When HfZrTi$_3$MoN$_6$ in Cm, monoclinic is calculated with PBE (remark: doubtful: it includes the strain energy of another functional's geometry), the E$_{mix}$ (ref. Hf$_2$Ti$_3$MoN$_6$ and Zr$_2$Ti$_3$MoN$_6$, both Cm) is -0.903 meV atom⁻¹.